MACE-MPA-0+D3(BJ) (machine-learned potential) run on Ti2N2O (Cmc21) finished: energy of formation = -1.86 eV per atom
rev-vdW-DF2 run on B2CTe (P3m1) finished: energy of formation = 0.78 eV per atom
MACE-MPA-0 (machine-learned potential) run on BaSrHfZrO6 (F-43m) finished: energy of formation = -3.44 eV per atom
vdW-DF run on AlCo2Ni (P21/m) (remark: doubtful: it includes the strain energy of another functional's geometry) finished: energy of formation = -0.16 eV per atom
DFT (PBE) run on ZnCdCu2F8 (Cccm) finished: energy of formation = -1.83 eV per atom
revPBE run on NbWV2O8 (P2/m) (remark: doubtful: it includes the strain energy of another functional's geometry) finished: energy of formation = -2.25 eV per atom
DFT (PBEsol) run on TiZrN2 (P-6m2) finished: energy of formation = -1.81 eV per atom
r2SCAN+rVV10 run on W3MoS8 (P-6m2) finished: energy of formation = -1.01 eV per atom
PBE+D3(BJ) run on GeSSe (P1) (remark: doubtful: it includes the strain energy of another functional's geometry) finished: energy of formation = -0.31 eV per atom
PW91 run on TiZrO4 (I41/a) finished: energy of formation = -3.45 eV per atom [expt.: TiZrO4 (Pbcn): formation enthalpy -2024.1 kJ/mol (298 K)]
optB88-vdW run on Cs2Cd2Cl3Br3 (Pmm2) (remark: doubtful: it includes the strain energy of another functional's geometry) finished: energy of formation = -1.68 eV per atom
DFT (PBE) run on Sn5GePb4 (Imm2) finished: energy of formation = 0.16 eV per atom
DFT-LDA run on ZrPt2SnS8 (P2) (remark: doubtful: it includes the strain energy of another functional's geometry) finished: energy of formation = -0.77 eV per atom
DFT (PBE) run on AlIn2P2As (I-4m2) finished: energy of formation = -0.35 eV per atom
PET-OMat-S (machine-learned potential) run on Re3Co3Pt2 (P-6m2) finished: energy of formation = -0.02 eV per atom
DFT (r2SCAN) run on K2TaNbO6 (P4/mmm) finished: energy of formation = -2.89 eV per atom
DFT (r2SCAN) run on SbBP2 (P3m1) finished: energy of formation = 0.22 eV per atom
DFT (PBEsol) run on Ag3Zn3SnGe (Pm) finished: energy of formation = 0.07 eV per atom
DFT (PBEsol) run on InGa2AlSe6 (Cm) finished: energy of formation = -0.50 eV per atom
DFT (PBE) run on CaCuOTe (Cmcm) finished: energy of formation = -1.24 eV per atom
DFT (PBE) run on Hf2Ti2NbN5 (R3m) finished: energy of formation = -1.58 eV per atom
PET-OMat-S (machine-learned potential) run on LaInSb (I41md) finished: energy of formation = -0.59 eV per atom
DFT (PBE) run on Sr2ZrHfO6 (Fm-3m) (remark: doubtful: it includes the strain energy of another functional's geometry) finished: energy of formation = -3.40 eV per atom
DFT (PBE) run on LaYTi2O6 (P4/mmm) (remark: doubtful: it includes the strain energy of another functional's geometry) finished: energy of formation = -3.04 eV per atom
DFT (PBE) run on Mg2Co2Cd3 (P63/mmc) finished: energy of formation = 0.10 eV per atom
LAK run on ZrSn2S6, free-standing 2D crystal (remark: doubtful: it includes the strain energy of another functional's geometry) finished: energy of formation = -0.88 eV per atom
DFT (PBE) run on Sr2LaTaN4 (C2/m) finished: energy of formation = -1.03 eV per atom
DFT (PBE) run on HfZrO4 (P-421m) finished: energy of formation = -3.48 eV per atom
PET-OMat-S (machine-learned potential) run on Mg3ZnSe4 (Pm-3m) finished: energy of formation = -1.02 eV per atom
BLYP run on ScRh6C2S2 (Pm) finished: energy of formation = -0.24 eV per atom
DFT-LDA run on Al2AsSb (R3m) finished: energy of formation = -0.27 eV per atom
PET-OMat-S (machine-learned potential) run on ReMoS4 (R3m) (remark: doubtful: it includes the strain energy of another functional's geometry) finished: energy of formation = -0.56 eV per atom